DFT results

Calculations on C6 Ti5 V1 (C2/m) with r2SCAN yield a formation energy of -0.9 eV/atom. Calculations on Cu11 Mn13 O32 (C2/m) with r²SCAN+U yield a formation energy of -1.5 eV/atom. Calculations on C1 N1 Th1 (C2/m) with r2SCAN yield a formation energy of -1.1 eV/atom. With rev-vdW-DF2, we obtain for Sb1 Sc5 Te5 (Cm) a formation energy of -1.2 eV/atom. With r2SCAN, we obtain for C1 Hf4 N3 (R-3m) a formation energy of -1.7 eV/atom. Calculations on As1 La1 Te1 (Pnma) with r2SCAN yield a formation energy of -1.5 eV/atom. With r²SCAN+rVV10, we obtain for In1 Te3 Y1 (Cmc2_1) a formation energy of -1.0 eV/atom. With r2SCAN, we obtain for Ga1 Pd1 Sc1 (Pnma) a formation energy of -0.9 eV/atom. Calculations on Ba5Sb4 (Cmce) with r2SCAN yield a formation energy of -1.3 eV/atom. With r2SCAN, we obtain for L10 CrPt (P4/mmm) a formation energy of -0.5 eV/atom. Calculations on Bi2GeTe4 (R-3m) with optB86b-vdW yield a formation energy of -0.2 eV/atom. Experiment gives it a formation enthalpy of -114 kJ/mol. Calculations on Ga1 N1 V3 (Cmcm) with r2SCAN yield a formation energy of -0.8 eV/atom.